DFT results

[RPBE + harmonic transition-state theory on rescaled r2SCAN geometries and vibrations] Ta2C (space group P-3m1), B migration by the interstitial mechanism, in the fastest direction, within the (001) plane, under 1 bar each of B2H6 and H2, as if the solution stayed dilute and no compound formed (remark: not checked against measurements; one saddle of the network is mostly a move of host atoms, with an assumed prefactor; a lower path may have been missed; beyond the dilute limit, so only a formal value): common logarithm of the permeability coefficient in atoms per metre per second at 100 °C = -22.1, common logarithm of the permeability coefficient in atoms per metre per second at 400 °C = 0.2, common logarithm of the permeability coefficient in atoms per metre per second at 800 °C = 10.6
[RPBE + harmonic transition-state theory on rescaled r2SCAN geometries and vibrations] Ta (space group Im-3m), S migration by the interstitial mechanism, under 1 bar of S2, as if the solution stayed dilute and no compound formed (remark: not checked against measurements): common logarithm of the permeability coefficient in atoms per metre per second at 800 °C = 14.1
[RPBE + harmonic transition-state theory on rescaled r2SCAN geometries and vibrations] intermetallic TiAl (space group P4/mmm), interstitial bromine (Br_i) diffusion, parallel to [001], where diffusion is fastest, HBr and H2 partial pressures of 1 bar each, dilute-solution approximation, ignoring compound formation (remark: not checked against measurements; run without spin, though r2SCAN would give the crystal moments): common logarithm of the permeability coefficient in atoms per metre per second at 100 °C = -64.6, common logarithm of the permeability coefficient in atoms per metre per second at 400 °C = -28.1, common logarithm of the permeability coefficient in atoms per metre per second at 800 °C = -11.1
[RPBE + harmonic transition-state theory on rescaled r2SCAN geometries and vibrations] iridium silicide IrSi (space group Pnma), interstitial chlorine (Cl_i) diffusion, parallel to [010], where diffusion is fastest, HCl and H2 partial pressures of 1 bar each, dilute-solution approximation, ignoring compound formation (remark: not checked against measurements; the small cell strains the interstitial, raising its energy; the small cell strains the saddle, raising its energy): common logarithm of the permeability coefficient in atoms per metre per second at 100 °C = -74.8, common logarithm of the permeability coefficient in atoms per metre per second at 400 °C = -34.0, common logarithm of the permeability coefficient in atoms per metre per second at 800 °C = -15.1
[r2SCAN+rVV10 + harmonic transition-state theory on rescaled r2SCAN geometries and vibrations] intermetallic Ru2Al3 (space group I4/mmm), interstitial bromine (Br_i) diffusion, in the (001) plane, along the fastest direction, HBr and H2 at 1 bar each, hypothetical dilute solid solution with no compound phases (remark: not checked against measurements; the small cell strains the interstitial, raising its energy; the small cell strains the saddle, raising its energy; reaching this path from the most stable site may cost more): common logarithm of the permeability coefficient in atoms per metre per second at 100 °C = -103.3, common logarithm of the permeability coefficient in atoms per metre per second at 400 °C = -49.8, common logarithm of the permeability coefficient in atoms per metre per second at 800 °C = -24.9
[r2SCAN+rVV10 + harmonic transition-state theory on rescaled r2SCAN geometries and vibrations] zirconium nitride ZrN (space group Fm-3m), interstitial argon (Ar_i) diffusion, lowest-energy state has Ar occupying a N site with that N displaced, Ar partial pressure 1 bar, assuming dilute solution and no compound (remark: not checked against measurements; the small cell strains the interstitial, raising its energy; the small cell strains the saddle, raising its energy; one saddle of the network is mostly a move of host atoms, with an assumed prefactor): common logarithm of the permeability coefficient in atoms per metre per second at 100 °C = -177.1, common logarithm of the permeability coefficient in atoms per metre per second at 400 °C = -91.4, common logarithm of the permeability coefficient in atoms per metre per second at 800 °C = -51.6
[PBEsol + harmonic transition-state theory on rescaled r2SCAN geometries and vibrations] nickel silicide Ni2Si (space group Pnma), interstitial boron (B_i) diffusion, parallel to [010], where diffusion is fastest, B2H6 and H2 partial pressures of 1 bar each, dilute-solution approximation, ignoring compound formation (remark: not checked against measurements; reaching this path from the most stable site may cost more): common logarithm of the permeability coefficient in atoms per metre per second at 100 °C = -6.4, common logarithm of the permeability coefficient in atoms per metre per second at 400 °C = 8.6, common logarithm of the permeability coefficient in atoms per metre per second at 800 °C = 15.6
[RPBE + harmonic transition-state theory on rescaled r2SCAN geometries and vibrations] tantalum silicide TaSi2 (space group P6222), interstitial hydrogen (H_i) diffusion, over-barrier hopping only, along [001], where transport is fastest, 1 bar H2 atmosphere, treated as an ideal dilute solution without compound formation (remark: not checked against measurements): common logarithm of the permeability coefficient in atoms per metre per second at 100 °C = -2.0, common logarithm of the permeability coefficient in atoms per metre per second at 400 °C = 7.6, common logarithm of the permeability coefficient in atoms per metre per second at 800 °C = 12.1
[RPBE + harmonic transition-state theory on rescaled r2SCAN geometries and vibrations] cobalt silicide CoSi (space group P213), interstitial phosphorus (P_i) diffusion, resting configuration: P substitutes for Si and expels it, in 1 bar PH3 + 1 bar H2, ideal dilute solution without compound formation (remark: not checked against measurements; one hop wasn't confirmed by a DFT saddle, so a barrier may be higher; reaching this path from the most stable site may cost more): common logarithm of the permeability coefficient in atoms per metre per second at 100 °C = -58.9, common logarithm of the permeability coefficient in atoms per metre per second at 400 °C = -22.6, common logarithm of the permeability coefficient in atoms per metre per second at 800 °C = -5.6
[r2SCAN+rVV10 + harmonic transition-state theory on rescaled r2SCAN geometries and vibrations] titanium aluminum nitride TiAlN2 (space group I41/amd), interstitial phosphorus (P_i) diffusion, ground state P_N with the N atom pushed out, fast direction lying in (001), p(PH3) = p(H2) = 1 bar, infinite dilution, compound formation suppressed (remark: not checked against measurements; the small cell strains the interstitial, raising its energy; the small cell strains the saddle, raising its energy; one saddle of the network is mostly a move of host atoms, with an assumed prefactor): common logarithm of the permeability coefficient in atoms per metre per second at 100 °C = -107.0, common logarithm of the permeability coefficient in atoms per metre per second at 400 °C = -49.1, common logarithm of the permeability coefficient in atoms per metre per second at 800 °C = -22.1
[r2SCAN+rVV10 + harmonic transition-state theory on rescaled r2SCAN geometries and vibrations] Al (space group Fm-3m), interstitial argon (Ar_i) diffusion, lowest-energy state has Ar occupying an Al site with that Al displaced, Ar partial pressure 1 bar, assuming dilute solution and no compound (remark: not checked against measurements; the small cell strains the interstitial, raising its energy; the small cell strains the saddle, raising its energy; reaching this path from the most stable site may cost more): common logarithm of the permeability coefficient in atoms per metre per second at 100 °C = -105.3, common logarithm of the permeability coefficient in atoms per metre per second at 400 °C = -51.1, common logarithm of the permeability coefficient in atoms per metre per second at 800 °C = -25.9